Formula; Symmetry; Case; Theory; Remark; Result
alpha-TeO2; P41212; P on Te's site, with the pure elements as reservoirs; hybrid DFT (HSE06); not checked against measurements; energy of formation for net charge -1 with the electron chemical potential at the VBM -0.19 eV
cubic ordered Mg0.75Cd0.25Te; P-43m; Ru_{Mg} center, ordered alloy, under the most favorable growth conditions for the defect, Δμ_Ru = 0 eV and Δμ_Mg = -1.44 eV relative to the elemental phases; r²SCAN+rVV10 with HSE06 band edges; not checked against measurements; "energy of formation for net charge +2 with the electron chemical potential at the VBM 1.28 eV; energy of formation for net charge +1 with the electron chemical potential at the VBM 1.79 eV; energy of formation for net charge 0 with the electron chemical potential at the VBM 2.77 eV; energy of formation for net charge -1 with the electron chemical potential at the VBM 4.58 eV; energy of formation for net charge -2 with the electron chemical potential at the VBM 8.05 eV; energy of defect formation with the Fermi level at the gap centre 2.77 eV"
tetragonal HfSiO4; I41/amd; Rh_{Si} center, μi = μi(pure element) for every species; hybrid DFT (HSE06); "a hybrid suits this metal reservoir poorly; not checked against measurements"; "energy of formation for net charge -3 with the electron chemical potential at the VBM 22.95 eV; energy of formation for net charge -4 with the electron chemical potential at the VBM 28.79 eV"
Zn4SeS3; P-43m; B on S's site, an ordered alloy, in the growth that favours it most, with chemical potentials relative to the elements of -0.04 eV for B and -1.97 eV for S; r²SCAN with HSE06 band edges; "an unsure finite-size correction; not checked against measurements"; "energy of formation for net charge +5 with the electron chemical potential at the VBM 1.21 eV; energy of formation for net charge +4 with the electron chemical potential at the VBM 1.51 eV; energy of formation for net charge -3 with the electron chemical potential at the VBM 11.23 eV"
cubic ZnS; -; H_{i} center, optimal growth conditions for doping, H at -0.71 eV on a chemical-potential scale where the pure element is 0; r²SCAN with HSE06 band edges; not checked against measurements; "energy of formation for net charge +1 with the electron chemical potential at the VBM 0.45 eV; energy of formation for net charge 0 with the electron chemical potential at the VBM 3.04 eV; energy of formation for net charge -1 with the electron chemical potential at the VBM 4.76 eV; energy of defect formation with the Fermi level at the gap centre 2.14 eV"
monoclinic Al7BN8; Cm; Cr_{Al} center, chemically ordered alloy, 4b position with a first shell of 4 N at a mean radius of 1.90 Å, growth most favourable to this defect, μ − μ_element = 0 eV for Cr and -1.51 eV for Al; r²SCAN with HSE06 band edges; "the host itself is unstable; the chemical potentials are unsure; not checked against measurements"; "energy of formation for net charge +2 with the electron chemical potential at the VBM -2.63 eV; energy of formation for net charge +1 with the electron chemical potential at the VBM -1.39 eV; energy of formation for net charge 0 with the electron chemical potential at the VBM 1.41 eV; energy of formation for net charge -1 with the electron chemical potential at the VBM 5.01 eV; energy of formation for net charge -2 with the electron chemical potential at the VBM 9.57 eV; energy of defect formation with the Fermi level at the gap centre 1.15 eV"
ordered Hf0.5Zr0.5O2; Cmmm; Rh_{Zr} center, μi = μi(pure element) for every species; hybrid DFT (HSE06); "a hybrid suits this metal reservoir poorly; not checked against measurements"; "energy of formation for net charge -2 with the electron chemical potential at the VBM 14.87 eV; energy of formation for net charge -3 with the electron chemical potential at the VBM 19.34 eV"
rhombohedral Bi3SbTe6; R-3m; Ta_{i} center, alloy with ordered site occupancies, growth conditions best suited to forming the defect, μ_Ta − μ_Ta(elemental) = -0.84 eV; r²SCAN+rVV10 with HSE06 band edges; "a lower state may be missing; an unsure finite-size correction; not checked against measurements"; energy of formation for net charge +5 with the electron chemical potential at the VBM 1.05 eV